Computed values

ordered Cd0.2Zn0.8Se0.8S0.2 (Imm2)
functional: DFT-r2SCAN
lattice thermal conductivity in its best direction at 300 K by the Boltzmann equation in r2SCAN: 11.04 W/(m K)
rise in the lattice thermal conductivity in r2SCAN at 300 K with one isotope of each element: 3.15 %

NiRhB (Pnma), (201)-oriented surface, ISPIN = 1
functional: DFT-r2SCAN
surface energy: 2.41 J/m²

NiRu3Al4 (Im-3m)
functional: DFT-r2SCAN
volume: 12.9 Å³ per atom

PrCrSe3 (Pnma)
functional: r2SCAN+rVV10
remark: 4f moments left out
largest atomic moment: 2.88 μB
magnetisation: 0.00 T
lead of parallel spins over the best other order: -11 meV per magnetic atom

NaInS2 (R-3m)
functional: DFT-HSE06
calculated least direct gap: 3.05 eV

Mg2ZnSeS2 (Cmc2_1)
functional: DFT-r2SCAN
electronic permittivity by r2SCAN: 4.44

SrCoF5 (P2_1/c)
functional: r2SCAN+U
volume: 13.1 Å³ per atom

Y2RuGa4Si2 (I4/mmm)
functional: DFT-r2SCAN
resistivity at 300 K: 42.5 μΩ cm